1. cubic TiTaRu2 in No. 225: DFT (r2SCAN) (remark: without LO-TO splitting) highest-frequency Γ mode without LO–TO splitting 223 cm-1